Computed values

- InAlN₂ (P3m1), (112̄0) surface, film 8.3 angstroms in thickness: HSE06@PBE electron affinity 4.03 eV